Calculated properties

compound; symmetry; system; method; formation energy E_f [eV]
LiSr2RuO6; Fm-3m, cubic; neutral ruthenium vacancy (V_{Ru}), relative to the pure elements, supercell of 40 atoms; r2SCAN meta-GGA; 13.66